compound  case  method  largest local magnetic moment (spin contribution) [Bohr magnetons]
MoO2  (111) film, about 8 Å thick  PBEsol  1.382